Crystal	Symmetry	System	Functional	Remark	Result
the reaction CHOH* → HCO* + H* on Sc/Si-terminated ScSi(010) (axes c < a < b)	-	-	harmonic transition-state theory on r2SCAN+rVV10//rev-vdW-DF2	the same calculation in rev-vdW-DF2 missed its lab check on barriers; the program warned about an electronic state	log10 of the forward rate constant in s⁻¹ (200 °C) 8.1; log10 of the forward rate constant in s⁻¹ (300 °C) 9.0; log10 of the forward rate constant in s⁻¹ (400 °C) 9.7; log10 of the backward rate constant in s⁻¹ (300 °C, per site at unit coverages) -4.5
Al(C2H5)* → Al* + C2H5* on the Al/Rh-terminated RhAl(110) surface	-	-	optB88-vdW//rev-vdW-DF2	the same calculation in rev-vdW-DF2 missed its lab check	activation barrier from the adsorbed reactant 1.38 eV
IGZO (InGaZnO4)	No. 10	silver dopant on a gallium site, cation-ordered structure, total magnetic moment 1 μB for q = +1 and 0 μB for q = 0	HSE06 hybrid DFT	-	mass-weighted displacement ΔQ between the charge states (+1/0) 3.67 amu^½ Å; largest displacement of an atom between the charge states (+1/0) 0.22 Å
MoI2* → MoI* + I* on Mo(321)	-	-	optB88-vdW//rev-vdW-DF2	the same calculation in rev-vdW-DF2 missed its lab check; DFT didn't follow the whole path	activation barrier from the adsorbed reactant 0.21 eV
D022 niobium trialuminide	No. 139	(100) surface orientation, in-plane transport direction orthogonal to [010], no grain boundaries, purely diffuse surface scattering, D0_22-ordered tetragonal phase	r2SCAN + a Boltzmann size-effect model	not checked against measurements; its bulk resistivity comes from a calculation that missed its lab check	thin-film resistivity at 295 K (5 nm thick) 69.6 μΩ cm; thin-film resistivity at 295 K (10 nm thick) 49.2 μΩ cm; thin-film resistivity at 295 K (20 nm thick) 36.9 μΩ cm
gas-phase dissociative electron attachment e⁻ + MeCHO → HCO + CH3⁻	-	parent molecule: acetaldehyde	CCSD(T)//ωB97X-D3(BJ)	not checked against measurements	thermochemical threshold energy at 0 K 3.49 eV
monoclinic hafnium oxide	No. 14	strontium dopant on a hafnium site, spin-polarized, total moment 1 μB at charge state -1 and 0 μB at charge state -2	HISS	one charge is never the lowest (negative U)	mass-weighted displacement ΔQ between the charge states (-1/-2) 3.54 amu^½ Å; largest displacement of an atom between the charge states (-1/-2) 0.26 Å
amorphous In-Ga oxide (In:Ga = 3:1)	-	O atom (bonded to 2 In and 1 Ga; 2.60 Å from the defect) at interstitial H (charge -1; as a hydroxyl; nearest metals In at 2.6 Å, In at 2.6 Å, In at 2.6 Å, In at 2.8 Å and In at 3.1 Å)	r2SCAN meta-GGA	not checked against measurements; a learned potential made the glass; it may ionize in a larger cell; metals trap two of the electrons, and in HSE06 such forms are almost never as stable as charge +1; includes a lasting rearrangement of the glass; without the cell's charged background, about 0.2 eV higher per unit of positive charge; with the core hole its sign may differ	initial-state O 1s binding-energy shift (relative to its element's mean in the defect-free film) -0.39 eV; initial-state O 1s binding-energy shift (relative to the same atom without the defect) -0.22 eV
diamond cubic Si	Fd-3m	Ge on Si's site next to N on Si's site, charge 0, spin 1/2, about C3v symmetry, nucleus: Si with 4 Si at 2.34 to 2.36 Å, 3.84 Å from the atom with the most spin, mean of 6 alike	HSE06 hybrid DFT	sensitive to the k-mesh; the isotropic part lacks core polarization	isotropic ²⁹Si hyperfine coupling a -4.31 MHz; axial ²⁹Si hyperfine coupling b (A∥ = a + 2b) 0.24 MHz
N at the symmetric tilt GB in hcp Ru with boundary plane (11-21) and tilt axis [1-100]	-	1.19 at/nm² of solute	DFT (PBEsol)	the same calculation in r2SCAN missed its lab check	segregation energy from its most stable site in bulk Ru (negative if bound) (most stable site) -0.53 eV
H-terminated Si(001)-(2×1) with one subsurface C atom directly below the reaction site	-	reaction SiH4(g) + H* → SiH3* + H2(g) (exchange with a surface group; the molecule's Si atom gives one of its own H atoms to the leaving group, and takes the surface's) at a surface Si atom, 2.36 nm² supercell	transition-state theory on rev-vdW-DF2//r2SCAN+rVV10	not checked against measurements	log10 of the rate of crossing the barrier in s⁻¹ (from the gas at 1 Torr, per free site, 400 °C) -10.3; log10 of the rate of crossing the barrier in s⁻¹ (from the gas at 1 Torr, per free site, 600 °C) -6.7; log10 of the rate of crossing the barrier in s⁻¹ (from the gas at 1 Torr, per free site, 800 °C) -4.4; log10 of the rate of crossing the barrier in s⁻¹ (from the gas at 1 Torr, per free site, 1000 °C) -2.8
gaseous octafluorocyclobutane (C4F8)	-	C atom (bonded to 2 F and 2 C; one of 4 alike), single molecule in vacuum	r2SCAN ΔSCF on r2SCAN+rVV10 geometries	-	core-level C 1s binding energy (from the vacuum level, calibrated to one measured line) 297.10 eV; core-level C 1s binding-energy shift (relative to C bonded to 4 H in gaseous CH4) 6.26 eV; initial-state part of the C 1s shift (relative to C bonded to 4 H in gaseous CH4) 6.83 eV; final-state (screening) part of the C 1s shift (relative to C bonded to 4 H in gaseous CH4) -0.57 eV